Q: What does HSE06 on r2SCAN geometries give for an O atom (bonded to 1 In and 2 Ga; 2.54 Å from the defect) at interstitial H (charge +1; as a hydroxyl; nearest metals Ga at 2.4 Å, In at 2.6 Å, Ga at 2.8 Å, Ga at 2.9 Å and In at 3.0 Å) in indium gallium oxide (amorphous, 2 In per 1 Ga) (remark: such values missed their lab check; a learned potential made the glass)?
A: The NQCC C_Q for ¹⁷O is 5.93 MHz.

Task: estimate the LAK on r2SCAN geometries result for an O atom (bonded to 1 Ga and 2 Zn at 1.88 to 2.05 Å) in gallium zinc oxide (amorphous, 2 Ga per 1 Zn) (non-defective cell, melt-quench realization 4) (remark: such values missed their lab check; a learned potential made the glass).
Answer: NQCC C_Q for ¹⁷O -2.84 MHz

Q: What does HSE06 on r2SCAN geometries give for an O atom (of a hydroxyl; neighbours Ga at 1.87 Å (which has 4 O), Ga at 1.94 Å (5 O); H at 0.997 Å; 1.0 Å from the defect) at an O vacancy holding two H (charge +2; as one H on metal and a hydroxyl; the missing O was bonded to 3 Ga; nearest metals Ga at 1.9 Å, Ga at 2.0 Å, Ga at 2.4 Å, In at 3.3 Å and Ga at 3.3 Å) in indium gallium oxide (amorphous, 1 In per 1 Ga) (remark: such values missed their lab check; a learned potential made the glass; the sign means little, as η is near 1)?
A: The NQCC C_Q for ¹⁷O is 6.53 MHz and the η (EFG) is 0.87.

Q: What does r2SCAN give for an O atom (bonded to 3 Ga; to 3 Ga and 1 Zn without the defect; 1.74 Å from the defect) at interstitial H (charge +1; as a hydroxyl; nearest metals Zn at 2.5 Å, Ga at 2.6 Å, In at 2.6 Å, Ga at 2.8 Å and Ga at 2.8 Å) in amorphous InGaZnO_x (In/Ga/Zn molar ratio 1/4/1) (remark: such values missed their lab check; a learned potential made the glass; includes a lasting rearrangement of the glass)?
A: The NQCC C_Q for ¹⁷O is -3.91 MHz and the η (EFG) is 0.83.